Simulation summary

[hybrid DFT (HSE06)] InSb2O4Br in P4/mmm, I substituting for Br, 1 in 4 (remark: doubtful: it includes the strain energy of another functional's geometry): substitution energy = 0.7 eV